Simulation summary

monoclinic Ca<sub>3</sub>Zn<sub>2</sub>Si<sub>4</sub>(010) (C2/m) (6.1 Å film) was studied in HSE06 (remark: doubtful: the k-mesh, or the interpolation on it, may be too coarse), where its work function equals 3.74 eV.
L12 AuCu<sub>3</sub> (Pm-3m) was studied in PBEsol, where its lattice constant a equals 3.715 Å. As measured, it has a = 3.743 Å (L1_2, 293 K).
A sheet of CuCN2 (Cmcm) (1 layer) was studied in r2SCAN (remark: doubtful: it includes the strain energy of another functional's geometry), where its formation energy equals 0.33 eV per atom.
The (110) surface of RbAg3Te2 (C2/m) (13.0 Å film) was studied in HISS+SOC, where its calculated band gap equals 1.60 eV.
orthorhombic YSc<sub>2</sub>CuAl<sub>3</sub>Ge<sub>2</sub>(010) (Amm2) (5.9 Å film) was studied in vdW-DF (remark: doubtful: it includes the strain energy of another functional's geometry), where its surface energy equals 1.12 J/m².
Within HSE06, hexagonal La<sub>3</sub>Pd<sub>2</sub>NiSn<sub>3</sub> (P-62m) is found to have a calculated band gap of 0.00 eV.
Se at the Br position in orthorhombic TiOBr (Pmmn) (1 in 8) was studied in HSE06+D3(BJ) (remark: doubtful: the cells may differ in a second way, such as a distortion that only some of them made, so their differences needn't come from the stated change), where its substitution energy equals 0.47 eV.
Within DD-RSH-CAM, orthorhombic SrN<sub>6</sub> (Fddd) is found to have a calculated widest gap near the Fermi level of 6.871 eV and a calculated gap between filled and empty levels of 6.871 eV.
Within BLYP, a neutral In-on-As antisite (site 6 of 7) in In5Al2As7 (P1) (28-atom cell) (remark: doubtful) is found to have a net spin moment of the cell of 0.216 μB and a largest spin moment on one atom of 0.060 μB.
Within optB88-vdW, Se at the P position in tetragonal LaCo<sub>2</sub>SiP (I4mm) (1 in 5) (remark: doubtful: it includes the strain energy of another functional's geometry) is found to have a substitution energy of 0.67 eV.
Within PET-MAD-S 1.6 (machine-learned potential), tetragonal Cs<sub>2</sub>CaCl<sub>4</sub> (I4/mmm) is found to have a volume of 35.7 Å³ per atom.
Within r2SCAN+D3(BJ)-ATM, orthorhombic ordered Ba<sub>0.25</sub>Sr<sub>0.75</sub>S (Cmmm) is found to have a calculated widest gap near the Fermi level of 2.744 eV and a calculated gap between filled and empty levels of 2.744 eV.
Neutral Br on the S site in monoclinic RbTaSBr<sub>4</sub> (C2) (28-atom cell) was studied in r2SCAN+D3(BJ), where its mean outward shift of the defect site's first shell of neighbours equals 0.535 Å and its largest shift of a host atom equals 0.535 Å.
Within PBEsol, rhombohedral Pb<sub>2</sub>CdSnSe<sub>4</sub>(11-20) (R3m) (4.2 Å film) is found to have an electron affinity of 3.49 eV.
Within PBEsol, the (100) surface of Al2O3 (Cmc21) (19.4 Å film) is found to have an ionization potential of 8.61 eV.
Within TPSS, tetragonal KLaZr<sub>2</sub>O<sub>6</sub> (I-42m) (remark: doubtful: it includes the strain energy of another functional's geometry) is found to have a formation energy of -3.24 eV per atom.